First-principles data

- Sr7Pb3N2 (#65): DFT (r2SCAN) magnetic moment per atom 0.00 μB per atom
- La7Ta3W4O30 (P-1): hybrid DFT (HSE06) computed minimum direct energy gap 5.03 eV, computed E_gap with SO coupling 4.93 eV, D_calc 7.82 g/cm^3, energy relative to the most stable decomposition products 1 meV per atom